formula; space group; theory; result
Ba2GeSe; Cmcm, orthorhombic; r2SCAN meta-GGA; volume 35.6 Å³ per atom
BaSrCu4V4O16; I-42d; r2SCAN+U; calculated direct gap E_g^dir 2.14 eV